{"compound": "3C-gallium(III) phosphide", "system": "Cd–H complex (Cd_Ga–H_i), charge -1, spin 1/2, about C3v symmetry, nucleus: Cd with 4 P at 2.50 to 2.68 Å, part of the defect, 4.18 Å from the atom with the most spin", "method": "HSE06", "remark": "this charge is never the stable one; the isotropic part lacks core polarization", "smallest-magnitude principal value of the ¹¹¹Cd hyperfine tensor [MHz]": -1171, "middle-magnitude eigenvalue of the ¹¹¹Cd hyperfine tensor A [MHz]": -1171, "cadmium-111 principal hyperfine constant largest in magnitude [MHz]": -1341}